DFT results

formula & space group & method & net magnetic moment μ [μB/atom] \\
\hline
Ag1 O12 Pu3 Tl2 & R$\bar{3}$m, #166 & r2SCAN+U & 0.06 \\
Cu2 Pt5 Rh2 & C2/m, #12 & r²SCAN & 0.00 \\
Fe2 Mn1 & Cmcm, #63 & r²SCAN & 0.00 \\
GdYO2(OH)2 & Pm & r²SCAN & 0.00 \\
Ba2FeV2O8(OH) & P21/m & r2SCAN+U & 0.00 \\
FeMoO4F & C2/c & r2SCAN+U & 0.00 \\
Na2NpO4 & Pbam & r²SCAN & 0.00 \\
LaMnN3 & C2/m & r²SCAN & 0.00 \\
Ti5FeSn3 & Pbcm & r²SCAN & 0.00 \\
Rb3PaNp2Te6 & C2/m & r2SCAN+rVV10 & 0.83 \\
Cr1 I6 Rb1 V1 & P312, #149 & r2SCAN+U+rVV10 & 0.67 \\
Ba1 F22 Ru2 Xe5 & Fmmm, #69 & r²SCAN & 0.20 \\
Cd1 F8 Ni2 Zn1 & Cmmm, #65 & r2SCAN+U & 0.00 \\
Cs1 Cu1 F5 Ni1 & Imma, #74 & r2SCAN+U & 0.12 \\
Ti3RhPtIn3 & P-6 & r²SCAN & 0.00 \\
Bi1 Sc2 Se1 & R$\bar{3}$m, #166 & r²SCAN & 0.00 \\
Cr1 S8 W3 & P$\bar{6}$m2, #187 & r2SCAN+rVV10 & 0.00 \\
Ba2 Cu3 Lu1 O6 & P4/mmm, #123 & r2SCAN+U & 0.00 \\
Sc2Co4Ga3 & Cmce & r²SCAN & 0.00 \\
Cs4 Np3 O17 Si4 & C2/m, #12 & r²SCAN & 0.00 \\
Ni3 Pt1 Ru1 & P$\bar{1}$, #2 & r²SCAN & 0.68 \\
K2ReBr4F2 & C2/m & r2SCAN+rVV10 & 0.00 \\
Ag1 Mn1 S2 & Cm, #8 & r²SCAN & 0.00 \\
MnV2O6 & C2/c & r2SCAN+U & 0.56 \\
O10 Pa4 V1 & R$\bar{3}$m, #166 & r²SCAN & 0.05 \\
RbCoInF6 & C2/c & r2SCAN+U & 0.00 \\
Ca1 In3 Ni8 & R3m, #160 & r²SCAN & 0.00 \\
V2CrPt8 & C2/m & r²SCAN & 0.00 \\
In1 Rh2 Ti1 & Fm$\bar{3}$m, #225 & r²SCAN & 0.00 \\
B4 Cr1 Mn1 & P6/mmm, #191 & r²SCAN & 0.11 \\
Co1 Na2 O6 Pd2 & C2/m, #12 & r2SCAN+U & 0.00 \\
Br6 Mn1 Pu1 Tl1 & P$\bar{3}$1c, #163 & r2SCAN+U & 0.00 \\